DFT results

HSE06 predicts that a defect pair of a strontium dopant on a hafnium site and a missing oxygen atom in ferroelectric orthorhombic HfO2 (remark: the host may rearrange around Sr_Hf–v_O(+2)) has a metastable (+2/+1) charge transition level above the VBM of 0.68 eV and a metastable (+2/+1) charge transition level below the CBM of 5.40 eV.